First-principles data

* double perovskite Eu₂HoTaO₆: r²SCAN largest spin moment within a sphere without the 4f moments of Ho 6.68 μB, best other order less best altermagnet -3.0 meV per magnetic atom